Calculated properties

crystal; space group; case; functional; result
Co3CuAu4In4; P2/m, monoclinic; -; PET-OMat-S (machine-learned potential); "VRH shear modulus G 40.42 GPa; Young's modulus (Voigt–Reuss–Hill average) 105.8 GPa; Γ-point frequency of the computational cell's topmost phonon branch 238.8 cm⁻¹; mixing energy relative to CuAuIn and CoAuIn in the Imma structure -2.123 meV per atom; Poisson's ratio (Hill) 0.308; longitudinal sound velocity v_l (polycrystalline) 3.676 km/s"
InAl4As4Sb; R3m; (11-20) surface, 4.1 Å film; DFT (r2SCAN); ionisation energy 5.71 eV
TaPtS2Se2; P3m1; neutral Se vacancy (next to 3 Pt), 24-atom cell; r2SCAN+rVV10; "average outward breathing displacement of the defect's nearest neighbours -0.036 angstrom; displacement d_max of the most displaced host atom 0.135 angstrom"
NbGaF6; -; thin (001)-oriented layer, ca. 13 Å thick, in the ordered crystal's own setting, outermost F sites occupied by Cl; DFT (PBEsol); EA 4.41 eV